[PBE] W, (110) film, about 13 Å thick, with Ag for the outermost W: density of states within about 0.2 eV of the Fermi level = 0.635 states/eV per atom
[vdW-DF-cx] HfTiCrN3(010) surface (Imm2, no. 44), 4.3 Å thick film (remark: doubtful: it includes the strain energy of another functional's geometry): surface energy = 1.68 J/m2
[r2SCAN+rVV10] Sn2SeTe (P2_1/m, no. 11), two-dimensional structure, 2 layers thick: electron affinity = 3.50 eV
[rev-vdW-DF2] CrTiCl6 (R3, no. 146), two-dimensional structure, 1 ML: energy of formation = -1.46 eV/atom
[LDA] Zn4Se2TeS(100) surface (I-42m, no. 121), 14.2 Å thick film (remark: doubtful: it includes the strain energy of another functional's geometry): surface energy = 0.96 J/m2
[r²SCAN] PtZrSi2(010) surface (Pmc2_1, no. 26), 6.9 Å thick film: density of states within about 0.2 eV of the Fermi level = 0.654 states/eV per atom
[PBE] ZrGe (Pnma), (010) surface, 5.9 Å film: surface energy = 1.47 J/m2
[PET-OMAD-S (machine-learned potential)] Ga4Ba7As9 (Pmmn, no. 59), Si(As) defect (site 5 of 5), 1/18 substitution: substitution energy = 1.76 eV
[PBEsol] Al2GaInP4 (P3m1, no. 156): lattice constant a = 3.922 Å, lattice constant c = 12.93 Å
[HSE06@PBE] Au6Cs4S5 (P31m, no. 157), neutral V(S) defect (3-fold site), 30-atom host supercell: calculated widest gap near the Fermi level = 2.893 eV, calculated gap between filled and empty levels = 2.893 eV
[PBEsol] GeSiO4(100) surface (P-42_1m, no. 113), 8.7 Å thick film: electron affinity = 5.61 eV
[r²SCAN] GaLuO3 (R3c, no. 161) (remark: doubtful): hole mass (harmonic mean over directions) = 2.853 m_e